Relaxed structures from a DFT study of an O vacancy near the interface of amorphous SiO2 on β-Ga2O3(-201)

They can include metastable forms and reference structures, such as a clean host or a free molecule. Learned potentials proposed many of the starting structures, and made any amorphous part.

A periodic cell (Ga60O155Si33), relaxed in r2SCAN:
248
Lattice="10.5862 0 0 0.3246 10.5813 0 0 0 27.0751" pbc="T T T"
Ga 7.997 0.575 0.383
Ga 4.096 6.832 0.407
Ga 10.277 2.873 0.638
Ga 1.776 4.746 0.696
O 9.789 1.09 0.819
O 3.526 5.141 0.873
O 5.842 7.16 0.927
O 8.057 9.372 0.875
O 8.983 6.526 1.023
O 1.432 3.018 1.132
O 2.048 0.335 1.231
O 10.764 8.885 1.241
Ga 6.389 8.829 1.345
O 6.935 1.627 1.39
O 6.307 4.456 1.446
O 3.014 8.006 1.398
O 4.114 2.356 1.464
O 9.069 3.853 1.533
O 5.128 10.091 1.487
O 0.833 5.983 1.647
Ga 4.576 4.057 2.218
Ga 0.165 0.067 2.275
Ga 5.317 1.187 2.323
Ga 7.453 3.215 2.287
Ga 6.606 6.077 2.33
Ga 9.05 8.444 2.255
Ga 2.482 2.077 2.416
Ga 1.458 7.536 2.447
Ga 3.535 9.592 2.426
Ga 9.7 5.443 2.514
O 7.237 7.975 2.973
O 9.536 10.036 3.241
O 0.799 1.506 3.312
O 1.714 9.304 3.321
O 3.506 0.712 3.445
O 5.792 2.841 3.432
O 3.001 3.648 3.403
O 7.979 5.292 3.437
O 5.097 5.649 3.376
O 10.074 7.273 3.39
O 6.383 0.059 3.598
O 8.548 2.248 3.613
O 4.575 8.507 3.647
O 0.148 4.351 3.685
O 2.342 6.501 3.754
Ga 8.043 0.581 4.154
Ga 10.234 2.663 4.19
Ga 1.853 4.791 4.211
Ga 4.064 6.847 4.245
Ga 6.23 9.009 4.261
Ga 5.616 3.043 5.241
Ga 1.554 9.412 5.214
Ga 3.44 0.892 5.293
Ga 7.801 5.194 5.291
Ga 9.95 7.302 5.268
O 5.122 1.367 5.843
O 7.304 3.515 5.822
O 1.053 7.747 5.806
O 3.238 9.795 5.825
O 9.497 5.623 5.856
O 0.061 0.02 5.981
O 7.905 0.684 6.022
O 2.266 2.101 6.017
O 10.097 2.781 6.047
O 4.466 4.228 6.039
O 6.604 6.403 5.98
O 8.734 8.491 5.95
O 1.687 4.889 6.061
O 3.873 7.005 6.078
O 6.035 9.136 6.072
Ga 2.904 3.624 7.039
Ga 2.096 6.649 7.024
Ga 9.405 10.013 7.016
Ga 6.117 0.321 7.103
Ga 0.71 1.534 7.056
Ga 8.319 2.434 7.055
Ga 10.516 4.527 7.107
Ga 5.098 5.761 7.065
Ga 7.227 7.888 7.092
Ga 4.254 8.764 7.104
O 3.297 5.373 8.024
O 9.51 1.177 8.068
O 6.791 1.839 8.125
O 1.132 3.26 8.078
O 8.943 3.937 8.105
O 0.578 6.082 8.096
O 5.464 7.521 8.073
O 2.707 8.147 8.103
O 7.64 9.637 8.054
O 4.87 10.324 8.089
O 10.444 8.905 8.189
O 1.725 0.449 8.283
O 3.933 2.586 8.308
O 6.149 4.714 8.291
O 8.281 6.784 8.264
Ga 9.953 7.255 8.824
Ga 1.531 9.358 8.829
Ga 3.397 0.923 8.936
Ga 5.619 3.05 8.874
Ga 7.835 5.125 8.98
Ga 3.138 5.434 9.826
Ga 9.357 1.238 9.923
Ga 5.249 7.668 9.937
Ga 7.472 9.733 9.929
Ga 0.938 3.375 9.955
O 9.213 10.1 10.344
O 4.777 5.958 10.422
O 6.972 8.046 10.405
O 0.437 1.707 10.532
O 2.64 3.824 10.544
O 10.343 4.598 10.536
O 3.179 1.125 10.747
O 5.625 3.191 10.731
O 9.824 7.293 10.701
O 4.151 8.904 10.668
O 1.314 9.31 10.657
O 5.974 0.256 10.768
O 7.594 5.311 10.8
O 2.145 6.56 10.948
O 8.276 2.043 11.241
Ga 0.369 6.008 11.487
Ga 5.797 4.921 11.667
Ga 7.892 7.007 11.698
Ga 10.219 9.101 11.651
Ga 6.452 1.75 11.809
Ga 2.646 8.444 11.763
Ga 1.47 0.74 11.896
Ga 3.591 2.744 11.916
Ga 4.676 10.418 11.926
O 8.596 8.611 12.492
O 10.379 0.143 12.625
O 4.83 1.573 12.719
O 4.193 4.409 12.689
Ga 2.93 5.712 12.688
O 6.255 6.482 12.658
O 2.934 10.07 12.679
O 0.726 7.915 12.847
Ga 9.093 1.377 12.875
O 1.942 2.335 12.871
Ga 8.079 4.104 12.857
O 1.204 5.153 12.934
O 3.551 7.351 13.023
O 8.801 5.939 13.224
O 5.655 9.339 13.197
O 7.482 0.724 13.473
O 9.636 3.041 13.471
Ga 7.431 9.504 13.577
Ga 0.82 3.517 13.719
Ga 5.267 7.609 13.75
Si 0.653 7.928 14.478
Si 8.441 6.721 14.647
O 7.335 7.901 14.659
O 0.993 9.434 14.985
O 1.691 6.84 15.064
O 9.813 7.443 15.113
O 1.003 4.143 15.424
O 4.768 7.282 15.46
O 9.337 0.494 15.681
O 7.964 5.458 15.671
O 7.7 2.712 15.864
Si 1.574 5.524 16.002
Si 0.593 10.53 16.08
O 1.24 1.254 16.25
Si 7.245 4.19 16.333
O 5.649 4.283 16.36
O 3.132 5.315 16.391
Si 8.16 1.263 16.486
O 3.413 2.815 16.713
Si 4.787 8.07 16.809
O 6.889 0.361 16.922
O 3.857 9.427 16.904
Si 4.134 4.228 16.98
O 6.321 8.505 17.215
O 0.625 5.947 17.251
Si 2.132 2.058 17.358
O 0.591 9.737 17.475
O 8.904 1.701 17.866
O 7.82 4.179 18.037
Si 6.717 9.824 18.033
O 4.187 7.212 18.08
O 1.245 3.019 18.338
O 2.849 1.034 18.363
Si 3.761 10.129 18.371
O 4.343 4.592 18.563
Si 10.695 6.325 18.706
O 9.054 6.358 18.765
Si 8.373 2.764 18.915
O 6.372 6.259 18.917
O 5.339 10.22 18.852
Si 0.99 9.284 18.963
O 7.97 9.557 19.043
Si 4.747 6.089 19.066
Si 7.754 5.541 19.157
O 0.608 7.745 19.211
O 2.585 9.38 19.239
O 6.998 2.306 19.606
Si 0.621 3.591 19.72
O 0.646 5.202 19.727
O 9.631 3.157 19.805
O 10.543 10.167 19.875
Si 8.991 9.852 20.277
O 7.747 4.854 20.591
O 4.249 6.302 20.572
O 8.083 0.541 21.08
Si 6.876 1.595 21.087
O 1.323 3.137 21.079
O 5.433 0.918 21.275
O 9.072 8.609 21.311
O 3.268 10.339 21.733
Si 7.184 4.372 22.056
Si 4.311 5.715 22.086
Si 4.084 0.868 22.176
O 3.486 2.353 22.18
O 7.222 2.758 22.15
O 5.638 4.788 22.192
Si 2.279 3.393 22.363
O 2.961 4.861 22.38
O 0.861 8.83 22.554
Si 9.798 8.705 22.771
Si 2.137 9.822 22.843
O 8.195 5.016 23.113
O 4.47 6.939 23.106
O 1.158 0.628 23.32
O 9.236 10.061 23.47
O 9.29 7.394 23.573
O 4.547 0.551 23.688
O 1.415 3.138 23.732
O 3.063 9.242 24.027
Si 8.253 6.268 24.15
Si 0.87 1.763 24.413
O 6.73 6.704 24.353
Si 5.221 7.243 24.531
O 9.873 1.64 24.732
Si 4.387 9.958 24.676
O 5.512 8.831 24.768
Si 8.971 0.261 24.888
O 8.768 5.763 25.57
O 7.651 0.709 25.664
O 4.268 6.706 25.687
O 1.597 1.468 25.84
O 9.938 9.694 25.856
O 3.72 0.005 26.121
O 0.243 7.232 26.271
O 1.803 9.399 26.318
Si 2.219 0.209 26.68
O 0.159 4.616 26.684
Si 0.375 8.781 26.67
Si 9.825 6.024 26.751

A periodic cell (Ga60O155Si33, charge +1, net moment 1 μB), relaxed in r2SCAN:
248
Lattice="10.5862 0 0 0.3246 10.5813 0 0 0 27.0751" pbc="T T T"
Ga 4.109 6.849 0.313
Ga 8.012 0.606 0.368
Ga 10.286 2.898 0.624
Ga 1.778 4.773 0.678
O 9.8 1.117 0.838
O 3.529 5.176 0.856
O 5.839 7.185 0.898
O 8.069 9.407 0.893
O 8.981 6.538 1.041
O 1.441 3.044 1.131
O 2.076 0.341 1.227
Ga 6.394 8.851 1.301
O 10.774 8.891 1.261
O 6.965 1.65 1.415
O 3.049 8.014 1.386
O 4.134 2.392 1.473
O 6.316 4.487 1.453
O 5.155 10.123 1.513
O 9.096 3.862 1.573
O 0.855 5.985 1.686
Ga 4.579 4.101 2.208
Ga 0.174 0.092 2.27
Ga 5.337 1.224 2.327
Ga 7.465 3.249 2.296
Ga 6.608 6.117 2.316
Ga 9.053 8.472 2.266
Ga 2.495 2.107 2.405
Ga 1.488 7.56 2.419
Ga 3.543 9.621 2.403
Ga 9.715 5.467 2.519
O 7.222 8.008 2.97
O 0.813 1.529 3.323
O 1.725 9.326 3.323
O 9.548 10.065 3.264
O 3.008 3.684 3.411
O 7.979 5.324 3.441
O 5.106 5.689 3.386
O 10.063 7.295 3.406
O 3.513 0.754 3.453
O 5.806 2.887 3.451
O 6.379 0.119 3.639
O 8.546 2.298 3.667
O 0.144 4.398 3.74
O 4.551 8.558 3.675
O 2.33 6.555 3.791
Ga 8.052 0.617 4.155
Ga 10.25 2.694 4.186
Ga 1.863 4.831 4.215
Ga 4.062 6.886 4.24
Ga 6.216 9.055 4.238
Ga 1.568 9.432 5.205
Ga 3.448 0.945 5.288
Ga 5.624 3.091 5.25
Ga 7.802 5.231 5.275
Ga 9.963 7.324 5.266
O 3.234 9.857 5.848
O 5.12 1.427 5.886
O 7.303 3.57 5.88
O 9.481 5.664 5.903
O 1.045 7.791 5.86
O 0.086 0.044 6.009
O 7.916 0.726 6.045
O 6.613 6.423 6.016
O 8.759 8.521 5.979
O 2.296 2.147 6.076
O 10.125 2.819 6.069
O 4.472 4.263 6.078
O 1.703 4.923 6.086
O 3.874 7.043 6.092
O 6.044 9.179 6.067
Ga 9.426 10.042 7.011
Ga 6.128 0.371 7.106
Ga 0.738 1.561 7.061
Ga 8.338 2.464 7.05
Ga 2.929 3.674 7.091
Ga 10.544 4.553 7.086
Ga 5.079 5.807 7.074
Ga 2.107 6.681 7.053
Ga 7.232 7.936 7.068
Ga 4.258 8.815 7.088
O 9.532 1.224 8.07
O 1.15 3.317 8.137
O 3.295 5.423 8.088
O 0.574 6.087 8.126
O 5.476 7.573 8.07
O 2.716 8.207 8.11
O 7.649 9.681 8.059
O 4.888 10.36 8.112
O 6.821 1.884 8.186
O 8.992 3.948 8.174
O 1.726 0.511 8.34
O 6.114 4.754 8.328
O 8.273 6.85 8.295
O 10.428 8.978 8.273
O 3.949 2.631 8.396
Ga 9.976 7.287 8.817
Ga 5.635 3.086 8.941
Ga 7.811 5.168 8.857
Ga 1.546 9.404 8.853
Ga 3.416 0.95 8.971
Ga 9.357 1.367 9.891
Ga 3.099 5.57 9.914
Ga 5.265 7.745 9.907
Ga 7.451 9.807 9.903
Ga 1.038 3.413 9.991
O 4.789 6.042 10.41
O 6.987 8.106 10.428
O 9.131 10.306 10.442
O 0.39 1.824 10.607
O 2.686 3.917 10.618
O 5.94 0.346 10.718
O 2.04 6.831 10.717
O 9.838 7.328 10.684
O 4.172 8.961 10.67
O 1.323 9.472 10.699
O 3.142 1.173 10.793
O 5.683 3.29 10.84
O 10.466 4.631 10.844
O 7.714 5.215 10.751
O 8.292 2.349 11.253
Ga 8.002 7.041 11.598
Ga 10.229 9.2 11.599
Ga 5.634 5.017 11.693
Ga 0.557 6.228 11.673
Ga 2.701 8.388 11.748
Ga 6.419 1.752 11.83
Ga 8.934 4.182 11.806
Ga 1.488 0.708 11.896
Ga 4.649 10.451 11.946
Ga 3.543 2.82 12.034
O 8.674 8.652 12.474
O 6.388 6.417 12.624
O 10.38 0.198 12.655
O 4.802 1.604 12.747
O 2.943 10.019 12.705
O 0.727 7.875 12.818
Ga 9.121 1.445 12.896
O 1.923 2.328 12.93
O 4.247 4.427 12.878
O 8.959 5.921 12.945
O 1.462 5.17 12.988
O 3.683 7.27 12.963
O 5.717 9.37 13.146
O 7.467 0.779 13.277
O 9.648 3.169 13.284
Ga 7.49 9.528 13.524
Ga 0.831 3.572 13.719
Ga 3.117 5.705 13.654
Ga 5.41 7.628 13.707
Si 8.414 6.563 14.419
O 7.368 7.83 14.495
Si 0.565 7.887 14.452
O 0.859 9.385 14.932
O 1.669 6.852 15.044
O 9.778 7.229 15.02
Si 6.952 3.885 15.104
O 7.809 5.274 15.244
O 0.683 4.214 15.42
O 4.792 7.222 15.37
O 9.195 0.332 15.637
O 7.659 2.527 15.636
O 3.102 5.134 15.702
O 5.489 3.996 15.798
Si 1.459 5.5 15.96
Si 0.441 10.405 16.109
O 1.071 1.124 16.314
Si 8.075 1.195 16.467
O 3.146 2.761 16.459
Si 4.067 4.072 16.549
Si 4.805 8.003 16.749
O 3.86 9.347 16.831
O 6.797 0.31 16.917
O 6.333 8.439 17.144
Si 2.038 1.964 17.336
O 0.876 5.952 17.364
O 0.471 9.492 17.428
O 8.885 1.627 17.784
O 4.183 7.104 17.963
Si 6.693 9.742 18.025
O 4.26 4.538 18.086
O 2.948 1.007 18.236
O 8.084 4.087 18.162
Si 3.752 10.063 18.299
O 1.213 2.917 18.353
O 6.383 6.025 18.743
O 9.05 6.407 18.662
Si 10.671 6.259 18.752
O 5.302 10.077 18.84
Si 8.408 2.684 18.898
Si 4.774 5.9 18.851
Si 0.94 9.172 18.948
O 7.943 9.488 19.03
Si 7.829 5.418 19.067
O 2.534 9.377 19.144
O 0.659 7.635 19.319
O 7.011 2.191 19.559
O 0.446 5.042 19.727
Si 0.553 3.433 19.757
O 10.505 10.093 19.821
O 9.654 2.805 19.911
Si 8.961 9.785 20.27
O 4.262 5.986 20.374
O 7.83 4.954 20.613
O 8.063 0.451 21.099
Si 6.893 1.548 21.056
O 1.366 3.078 21.078
O 5.445 0.87 21.267
O 9.07 8.55 21.312
O 3.273 10.298 21.717
Si 7.25 4.352 22.011
Si 4.354 5.621 21.968
O 7.274 2.733 22.083
Si 4.097 0.827 22.16
O 3.517 2.316 22.17
O 5.691 4.735 22.165
Si 2.312 3.355 22.355
O 2.995 4.819 22.356
O 0.86 8.8 22.537
Si 9.8 8.663 22.765
Si 2.138 9.787 22.824
O 4.495 6.902 22.947
O 8.234 4.936 23.141
O 1.167 0.594 23.314
O 9.255 10.02 23.487
O 9.3 7.354 23.58
O 4.528 0.522 23.687
O 1.451 3.109 23.732
O 3.049 9.198 24.02
Si 8.251 6.222 24.123
O 6.718 6.649 24.274
Si 0.9 1.735 24.401
Si 5.21 7.197 24.403
Si 4.386 9.905 24.646
O 9.905 1.619 24.744
O 5.514 8.778 24.677
Si 8.982 0.254 24.881
O 8.72 5.775 25.588
O 4.265 6.68 25.592
O 7.664 0.725 25.657
O 1.641 1.442 25.83
O 9.925 9.708 25.896
O 4.068 10.496 26.122
O 0.229 7.232 26.292
O 1.802 9.38 26.332
Si 2.247 0.18 26.666
O 10.727 4.635 26.699
Si 9.789 6.036 26.745
Si 0.367 8.783 26.679

A periodic cell (Ga60O155Si33, charge +2), relaxed in r2SCAN:
248
Lattice="10.5862 0 0 0.3246 10.5813 0 0 0 27.0751" pbc="T T T"
Ga 7.996 0.604 0.386
Ga 4.087 6.849 0.376
Ga 10.277 2.889 0.633
Ga 1.767 4.767 0.697
O 9.788 1.108 0.842
O 3.515 5.17 0.893
O 5.827 7.182 0.927
O 8.055 9.403 0.9
O 8.964 6.513 1.022
O 2.055 0.344 1.243
O 1.427 3.041 1.153
Ga 6.382 8.85 1.319
O 10.75 8.891 1.265
O 6.95 1.644 1.432
O 3.023 8.019 1.415
O 4.117 2.387 1.493
O 6.302 4.482 1.471
O 5.136 10.118 1.524
O 9.085 3.848 1.584
O 0.842 5.982 1.697
Ga 4.567 4.093 2.231
Ga 0.161 0.093 2.282
Ga 5.32 1.218 2.339
Ga 7.451 3.244 2.306
Ga 6.597 6.11 2.335
Ga 9.038 8.483 2.282
Ga 2.479 2.106 2.427
Ga 1.46 7.558 2.44
Ga 3.526 9.621 2.422
Ga 9.7 5.46 2.511
O 7.216 8.009 2.986
O 0.796 1.527 3.342
O 1.703 9.325 3.339
O 9.533 10.069 3.278
O 2.995 3.676 3.438
O 5.095 5.684 3.406
O 10.051 7.295 3.409
O 3.497 0.746 3.469
O 5.793 2.88 3.466
O 7.972 5.323 3.453
O 6.362 0.116 3.656
O 8.526 2.3 3.688
O 4.537 8.556 3.692
O 10.709 4.401 3.754
O 2.311 6.554 3.81
Ga 8.035 0.617 4.17
Ga 10.233 2.696 4.198
Ga 1.844 4.828 4.224
Ga 4.046 6.883 4.25
Ga 6.204 9.05 4.252
Ga 1.556 9.425 5.217
Ga 3.441 0.933 5.303
Ga 5.618 3.077 5.263
Ga 7.797 5.215 5.285
Ga 9.953 7.311 5.27
O 5.111 1.417 5.908
O 7.293 3.561 5.905
O 9.47 5.658 5.926
O 1.028 7.785 5.879
O 3.22 9.849 5.869
O 0.076 0.03 6.036
O 6.609 6.406 6.034
O 8.753 8.503 6
O 7.905 0.713 6.066
O 2.287 2.132 6.092
O 10.112 2.809 6.087
O 4.471 4.249 6.095
O 1.688 4.914 6.1
O 3.867 7.035 6.105
O 6.039 9.168 6.084
Ga 9.416 10.026 7.022
Ga 6.122 0.354 7.12
Ga 0.729 1.552 7.07
Ga 8.33 2.453 7.068
Ga 2.921 3.662 7.089
Ga 10.533 4.543 7.102
Ga 5.077 5.794 7.079
Ga 2.097 6.672 7.056
Ga 7.225 7.918 7.078
Ga 4.251 8.802 7.097
O 9.521 1.21 8.094
O 1.14 3.304 8.149
O 3.29 5.41 8.083
O 5.473 7.562 8.083
O 2.707 8.193 8.126
O 7.644 9.661 8.082
O 4.881 10.346 8.126
O 6.814 1.866 8.211
O 8.982 3.933 8.201
O 0.569 6.076 8.152
O 8.255 6.835 8.329
O 10.406 8.969 8.306
O 1.708 0.507 8.367
O 3.933 2.625 8.412
O 6.103 4.748 8.364
Ga 9.96 7.272 8.829
Ga 1.532 9.393 8.85
Ga 5.623 3.07 8.941
Ga 7.804 5.151 8.889
Ga 3.408 0.937 8.973
Ga 9.355 1.341 9.909
Ga 3.095 5.553 9.893
Ga 5.27 7.74 9.912
Ga 7.461 9.765 9.922
Ga 1.03 3.394 9.996
O 4.772 6.042 10.419
O 6.987 8.075 10.478
O 9.123 10.293 10.497
O 0.373 1.818 10.646
O 2.673 3.914 10.63
O 5.952 0.302 10.746
O 2.051 6.81 10.727
O 9.816 7.306 10.714
O 4.182 8.969 10.664
O 1.314 9.456 10.707
O 3.15 1.169 10.802
O 10.437 4.616 10.828
O 7.699 5.183 10.806
O 5.667 3.264 10.856
O 8.279 2.327 11.309
Ga 0.542 6.217 11.627
Ga 10.23 9.181 11.634
Ga 5.644 5.009 11.661
Ga 7.984 7.011 11.674
Ga 2.699 8.407 11.713
Ga 6.431 1.711 11.832
Ga 8.951 4.154 11.84
Ga 1.496 0.702 11.908
Ga 3.567 2.787 12.011
Ga 4.666 10.428 11.964
O 8.687 8.615 12.529
O 10.399 0.169 12.696
O 6.367 6.381 12.66
O 2.953 10.012 12.709
O 4.825 1.584 12.761
O 0.745 7.846 12.828
Ga 9.132 1.412 12.924
O 1.952 2.307 12.939
O 4.243 4.416 12.871
O 1.401 5.133 12.942
O 3.691 7.301 12.924
O 8.901 5.854 13.055
O 5.732 9.34 13.182
O 9.663 3.139 13.321
O 7.482 0.756 13.35
Ga 3.061 5.72 13.431
Ga 7.5 9.497 13.567
Ga 0.853 3.53 13.733
Ga 5.405 7.599 13.724
Si 8.466 6.54 14.531
Si 0.645 7.834 14.463
O 7.396 7.779 14.563
O 1.768 6.752 14.98
O 0.947 9.326 14.975
O 9.855 7.212 15.062
O 0.838 4.158 15.443
O 4.762 7.236 15.376
O 7.942 5.295 15.514
O 9.288 0.366 15.643
O 7.716 2.578 15.78
O 3.188 5.136 16.036
Si 1.579 5.463 16.001
Si 0.545 10.417 16.091
O 1.173 1.149 16.266
O 5.654 4.113 16.269
Si 7.257 4.051 16.262
Si 8.131 1.15 16.478
O 3.338 2.702 16.641
Si 4.127 4.087 16.846
Si 4.769 8.005 16.753
O 6.846 0.264 16.889
O 3.837 9.355 16.865
O 6.304 8.421 17.161
O 0.835 6.011 17.301
Si 2.093 1.951 17.366
O 0.538 9.586 17.456
O 8.878 1.592 17.843
O 7.825 4.072 17.946
O 4.139 7.101 17.966
Si 6.693 9.726 18.02
O 1.222 2.94 18.324
O 2.839 0.943 18.354
O 4.229 4.528 18.408
Si 3.735 10.029 18.354
O 9.051 6.253 18.602
Si 10.692 6.272 18.712
O 6.336 6.113 18.764
O 5.31 10.097 18.837
Si 8.346 2.67 18.884
Si 4.71 5.988 18.965
Si 0.945 9.204 18.974
O 7.952 9.478 19.019
Si 7.745 5.46 19.055
O 2.549 9.277 19.199
O 0.525 7.687 19.29
O 6.95 2.259 19.556
Si 0.587 3.502 19.715
O 0.588 5.112 19.702
O 9.6 3.058 19.773
O 10.513 10.137 19.841
Si 8.963 9.813 20.263
O 7.755 4.829 20.51
O 4.245 6.215 20.475
O 8.059 0.521 21.026
Si 6.844 1.567 21.058
O 1.289 3.07 21.073
O 5.413 0.872 21.262
O 9.042 8.594 21.317
O 3.241 10.299 21.72
Si 7.189 4.36 21.994
Si 4.301 5.674 22.019
O 3.476 2.32 22.137
O 7.224 2.746 22.089
O 5.641 4.766 22.113
Si 4.059 0.83 22.163
Si 2.269 3.355 22.341
O 2.949 4.824 22.308
O 0.828 8.819 22.549
Si 9.767 8.704 22.78
Si 2.114 9.796 22.843
O 8.194 5.022 23.045
O 4.448 6.895 23.047
O 1.153 0.609 23.327
O 9.218 10.07 23.474
O 9.249 7.401 23.585
O 4.504 0.531 23.683
O 1.428 3.118 23.725
O 3.033 9.207 24.028
Si 8.225 6.246 24.121
O 6.69 6.64 24.331
Si 0.88 1.749 24.416
Si 5.189 7.209 24.481
O 5.498 8.795 24.709
Si 4.366 9.921 24.662
O 9.884 1.637 24.75
Si 8.962 0.271 24.893
O 8.747 5.735 25.542
O 7.648 0.735 25.675
O 4.237 6.703 25.658
O 1.616 1.459 25.845
O 9.912 9.701 25.874
O 4.043 10.523 26.128
O 10.797 7.233 26.288
O 1.78 9.393 26.343
Si 2.222 0.193 26.683
O 10.726 4.625 26.705
Si 9.783 6.022 26.732
Si 0.347 8.784 26.683
